First-principles data

With r²SCAN, we obtain for an O atom (bonded to 4 In; 3.79 Å from the defect) at interstitial H (charge +1; as a hydroxyl; nearest metals In at 2.6 Å, Zn at 2.7 Å, In at 2.8 Å, Ga at 3.0 Å and In at 3.1 Å) in InGaZnO4 in a low-density amorphous state at 5.53 g/cm³ (remark: not checked against measurements; a learned potential made the glass; without the cell's charged background, about 0.2 eV higher per unit of positive charge; with the core hole its sign may differ) an initial-state O 1s binding-energy shift (relative to its element's mean in the defect-free film) of -0.20 eV and an initial-state O 1s binding-energy shift (relative to the same atom without the defect) of 0.26 eV.